At the r²SCAN+rVV10 level, a wurtzite-phase Al0.67Sc0.33N(0001) layer between two molybdenum (110) contacts held at the same potential (8 cation planes thick, ordered alloy with zigzag chains of the rarer cation, bcc Mo strained to fit the film, abrupt single-domain model, with Ru in place of the metal of the electrode's first plane at its top interface, polarized toward the top interface, at the interface that the polarization points away from) (remark: not checked against measurements; an electrode reconstructed) shows a number of contacts per unit area between film N and electrode Mo atoms of 19.3 per nm², a shortest N(film)–Mo(electrode) distance of 2.07 Å, a mean contact distance between the film's nitrogen and the electrode's molybdenum atoms of 2.33 Å, a number of contacts per unit area between film Al and electrode Mo atoms of 13.3 per nm², a shortest Al(film)–Mo(electrode) distance of 2.66 Å and a mean contact distance between the film's aluminum and the electrode's molybdenum atoms of 2.92 Å.